At the vdW-DF3-opt1 level, Pt incorporated on the Pd sublattice in monoclinic PdCo3SiGe3 (space group Cm, #8) (1 in 4) (remark: doubtful: it includes the strain energy of another functional's geometry) shows a substitution energy of -0.04 eV.

According to r2SCAN-L, Pb incorporated on the Ge sublattice in trigonal Sc3NiGa3Ge2 (space group P31m, #157) (1 in 6) (remark: doubtful: it includes the strain energy of another functional's geometry) has a substitution energy of 1.58 eV.

According to r2SCAN+D3(BJ), S incorporated on the O sublattice (next to 2 Ca and 2 Sn) in orthorhombic calcium metastannate (space group Pnma, #62) (1 in 24) has a substitution energy of 3.80 eV.

At the DFT (PBEsol) level, S incorporated on the F sublattice in rhombohedral cesium hexafluoroiodate(V) (space group R-3, #148) (1 in 18) shows a substitution energy of 4.38 eV.

According to BEEF-vdW, Pt incorporated on the Cu sublattice (site 1 of 3) in rhombohedral Mg2HfCu9 (space group R-3m, #166) (1 in 36) (remark: doubtful: it includes the strain energy of another functional's geometry) has a substitution energy of -1.03 eV.

According to hybrid DFT (HSE06), Ca incorporated on the Zn sublattice in rhombohedral indium gallium zinc oxide (space group R3m, #160) (1 in 4) has a substitution energy of -2.47 eV.

According to DFT (PBEsol), Zr incorporated on the Ni sublattice (14-fold site) in hexagonal dinickel germanide (space group P63/mmc, #194) (1 in 24) has a substitution energy of -0.25 eV.

According to PET-OMAD-S (machine-learned potential), Ba incorporated on the La sublattice (next to 4 Ga and 10 La) in triclinic La8FeGa2 (space group P-1, #2) (1 in 24) has a substitution energy of 0.46 eV.

According to PET-OMat-S (machine-learned potential), Bi incorporated on the Sn sublattice (next to 1 Ge and 3 Sn) in monoclinic Sn5Ge2Si5 (space group Pm, #6) (1 in 10) has a substitution energy of 0.56 eV.

According to PET-OMat-S (machine-learned potential), Sn incorporated on the Sb sublattice (site 2 of 4) in monoclinic Fe3ZnSb8 (space group P2/m, #10) (1 in 16) has a substitution energy of 0.27 eV.

At the DFT-LDA level, W incorporated on the Ge sublattice in rhombohedral GeAs2Te4 (space group R-3m, #166) (1 in 4) (remark: doubtful: it includes the strain energy of another functional's geometry) shows a substitution energy of 2.81 eV.

According to r2SCAN+D3(BJ), Te incorporated on the S sublattice (site 1 of 2) in 4Hb-tantalum disulphide (1 in 24) has a substitution energy of 1.46 eV.

According to BEEF-vdW, In incorporated on the Mg sublattice (next to 8 Pt and 4 Zn) in monoclinic ordered Mg0.75Zn0.25Pt (space group C2/m, #12) (1 in 12) (remark: doubtful: it includes the strain energy of another functional's geometry) has a substitution energy of 1.03 eV.

At the PET-OMat-S (machine-learned potential) level, Li incorporated on the Au sublattice (9-fold site) in tetragonal BaAu3Si (space group I4mm, #107) (1 in 15) shows a substitution energy of 0.02 eV.

At the MACE-MPA-0 (machine-learned potential) level, S incorporated on the P sublattice (next to 4 Ga) in rhombohedral In2Ga4P5As (space group R3, #146) (1 in 10) shows a substitution energy of -0.08 eV.

According to optPBE-vdW, Bi incorporated on the Ge sublattice in trigonal La3GeS2 (space group P-3m1, #164) (1 in 4) has a substitution energy of -0.09 eV.

At the DFT (PBEsol) level, N incorporated on the O sublattice (site 3 of 3) in beta-lithium orthophosphate (1 in 16) shows a substitution energy of 5.53 eV.

At the DFT (PBEsol) level, Ni incorporated on the Al sublattice in cubic TiCu2Al (space group Fm-3m, #225) (1 in 8) shows a substitution energy of 0.66 eV.

According to r2SCAN+SOC, Hf incorporated on the Ti sublattice in cubic TiNbCo6 (space group Fm-3m, #225) (1 in 4) has a substitution energy of 0.22 eV.

According to DFT (PBEsol), Au substituting for Ga in Heusler Co2MnGa (space group Fm-3m) (1 in 8) has a substitution energy of 2.19 eV.

At the DFT (PBEsol) level, Si incorporated on the Ge sublattice in trigonal Pd6Ge2As (space group P31m, #157) (1 in 12) shows a substitution energy of -0.42 eV.

At the DFT-LDA level, Se incorporated on the O sublattice (next to 1 Mg and 3 Sn) in monoclinic ordered Mg1.5Zn0.5SnO3 (space group Pm, #6) (1 in 24) (remark: doubtful: it includes the strain energy of another functional's geometry) shows a substitution energy of 3.90 eV.

At the MACE-MPA-0 (machine-learned potential) level, Zn substituting for Pb (site 2 of 2) in Pb3O4 (space group Pbam) (1 in 12) shows a substitution energy of 0.08 eV.

According to DFT-LDA, Co substituting for Ni in MgNi2P2 (space group I4/mmm) (1 in 10) (remark: doubtful: it includes the strain energy of another functional's geometry) has a substitution energy of -0.14 eV.

According to DFT-LDA, In incorporated on the Si sublattice in γ-YPS (1 in 8) (remark: doubtful: it includes the strain energy of another functional's geometry) has a substitution energy of 7.81 eV.

According to DFT-LDA, Si substituting for Ge in Mg3ZnGe2O8 (space group R-3m) (1 in 4) (remark: doubtful: it includes the strain energy of another functional's geometry) has a substitution energy of -3.32 eV.

At the DFT (r2SCAN) level, Zr incorporated on the Ta sublattice in tetragonal MgTaNi2 (space group P4/mmm, #123) (1 in 8) shows a substitution energy of -0.27 eV.

According to mBEEF, Hf incorporated on the Zr sublattice in tetragonal ZrPt5Sb (space group P4/mmm, #123) (1 in 4) (remark: doubtful: it includes the strain energy of another functional's geometry) has a substitution energy of -0.13 eV.

At the DFT (r2SCAN) level, Ge substituting for In (site 3 of 7) in In7NP6 (space group Cm) (1 in 21) shows a substitution energy of 1.09 eV.

At the DFT (r2SCAN) level, Br substituting for S (site 2 of 6) in KP2BiS6 (space group P21) (1 in 24) shows a substitution energy of 0.73 eV.

According to hybrid DFT (HSE06), C incorporated on the N sublattice in tetragonal Ba2IrAgN (space group P4/mmm, #123) (1 in 6) has a substitution energy of 1.25 eV.

At the DFT (r2SCAN) level, La incorporated on the Ba sublattice (14-fold site) in hexagonal Ba5Bi3 (space group P63/mcm, #193) (1 in 20) shows a substitution energy of 0.77 eV.